Computed values

monoclinic NaAs in P21/c, monoclinic by DFT-r2SCAN => single-crystal elastic constant C46 -2.4 GPa
orthorhombic Ca2PdPt2 in Immm, orthorhombic by DFT-r2SCAN => spectral reflectance R(λ) at 450 nm 45 %, spectral reflectance R(λ) at 550 nm 42 %, spectral reflectance R(λ) at 633 nm 48 %, spectral reflectance R(λ) at 650 nm 48 %
monoclinic VAsO2Cl in P21/m, monoclinic by r2SCAN+U => spacing between the uppermost valence band and the next one of like spin 0.06 eV
monoclinic MgMnScS4 in C2/c, monoclinic by DFT-r2SCAN => formation energy per atom -1.55 eV atom⁻¹
rhombohedral Ag2Ga5 in R-3m, rhombohedral by DFT-r2SCAN => mean Bader basin volume V_Bader of Ag 18.6 Å³, mean Bader basin volume V_Bader of Ga 17.6 Å³
tetragonal V3Cr2Ni in P4/mmm, tetragonal by DFT-r2SCAN => T_Curie 1220 K, mean-field estimate of the ordering temperature 1860 K, Curie–Weiss temperature -2580 K, spin wave (SW) bandwidth WSW 693 meV
YHfGe in I4/mmm by DFT-r2SCAN => net spin moment 0.43 μB/atom
orthorhombic CuZnIrO4 in Imma, orthorhombic by r2SCAN+U => mean Bader basin volume V_Bader of Cu 9.3 Å³, mean Bader basin volume V_Bader of Zn 10.9 Å³, mean Bader basin volume V_Bader of Ir 12.1 Å³, mean Bader basin volume V_Bader of O 11.3 Å³
monoclinic KNaMn2Cl6 in C2/c, monoclinic by DFT-HSE06 => largest absolute integrated magnetization in any Mn atomic sphere 4.31 μB
V5Cr4Rh in P4/mmm by DFT-r2SCAN => L* 80, CIE a* -1, yellowness (b*) -2, colour coordinate C* (CIELAB) 2
monoclinic KNaCoCl4 in P21/m, monoclinic by r2SCAN+U+rVV10 => Vzz at the K nucleus -1.16 ×10²¹ V/m², asymmetry parameter of the electric field gradient at K 0.39, K quadrupolar coupling constant CQ (absolute value) 1.69 MHz, highest K NQR frequency 0.865 MHz, Vzz at the Na nucleus 0.43 ×10²¹ V/m², asymmetry parameter of the electric field gradient at Na 0.97
orthorhombic SrCaPt2Zn in Imm2, orthorhombic by DFT-r2SCAN => single-crystal elastic constant C44 26.1 GPa, single-crystal elastic constant C55 27.9 GPa, single-crystal elastic constant C66 44.2 GPa
orthorhombic BaPd2Zn5 in Immm, orthorhombic by DFT-r2SCAN => interband part of Im ε(ω) at a photon energy of 3 eV 5.2, interband part of Im ε(ω) at a photon energy of 5 eV 4.3
monoclinic Y4SnTe2Se in P2/m, monoclinic by r2SCAN+rVV10 => tellurium 5s occupation number per atom 1.6, occupied Te 5s band center relative to the Fermi level -12.67 eV, tellurium 5p occupation number per atom 4.6, occupied Te 5p band center relative to the Fermi level -4.31 eV, selenium 4p occupation number per atom 4.6, occupied Se 4p band center relative to the Fermi level -5.03 eV
monoclinic MgInVO4 in C2/m, monoclinic by r2SCAN+U => Neel temperature 12 K, mean-field estimate of the ordering temperature 44 K, Curie–Weiss temperature 35 K, spin wave (SW) bandwidth WSW 22 meV, highest magnon speed 1.6 km s⁻¹
triclinic C3H5N3O4S in P-1, triclinic by r2SCAN+rVV10 => electron effective mass for density of states calculations 6.6 m₀, effective conduction band density of states (300 K) 4.3e+20 cm⁻³, energy offset of the second conduction band from the first 0.05 eV, effective mass of holes 6.5 m₀, density-of-states mass md* for holes 6.9 m₀, Nv at 300 K 4.5e+20 cm⁻³
orthorhombic YZn3 in Pmmn, orthorhombic by DFT-r2SCAN => bulk modulus B0 80 GPa
rhombohedral Mg2FeSbO6 in R3, rhombohedral by r2SCAN+U => effective mass of holes in the a–b plane 5.8 m₀, effective mass of holes in the c direction 5.2 m₀
rhombohedral Rb4CaPu3O8 in R-3m, rhombohedral by DFT-HSE06 => calculated energy gap for one spin direction 5.12 eV
CaTi(PO4)2 in C2/m by DFT-r2SCAN => single-crystal elastic constant C44 68.4 GPa, single-crystal elastic constant C55 52.5 GPa, single-crystal elastic constant C66 59.4 GPa, single-crystal elastic constant C15 -26.5 GPa, single-crystal elastic constant C25 -25.8 GPa, single-crystal elastic constant C35 -10.4 GPa
rhombohedral Ag6HgF8 in R-3, rhombohedral by DFT-HSE06 => calculated smallest direct band-gap energy Eg,dir 1.65 eV, calculated fundamental gap including spin–orbit effects 1.52 eV, calculated lowest direct energy gap with spin–orbit effects 1.54 eV
Ca2Mg(BO3)2 in R-3m by r2SCAN shifted to the HSE06 gap => refractive index in the long-wavelength limit 1.72, clamped-ion dielectric permittivity ε(∞) 2.96, n at 589 nm 1.74, Δn(λ → ∞) 0.081, birefringence (λ = 589 nm) 0.085, reciprocal dispersive power 58
tetragonal Mg2In5 in P4/mbm, tetragonal by DFT-r2SCAN => ħω_p (intraband, unscreened) 7.56 eV, smallest principal Drude plasma energy ħω_p 7.29 eV, lowest plasmon excitation energy 11.39 eV, negative of the ratio of the real to the imaginary part of the permittivity at 633 nm 2.1, total solar absorptance of an opaque surface 12 %, visible transmittance T_vis at a film thickness of 10 nm 18 %
tetragonal Rh2NiGa in P4/mmm, tetragonal by DFT-r2SCAN => shear modulus of elasticity 94.8 GPa, Young's modulus E 249 GPa, Poisson ratio 0.31, density ρ 10.7 g/cm3, hydrostatic bulk modulus 219 GPa, universal anisotropy 0.49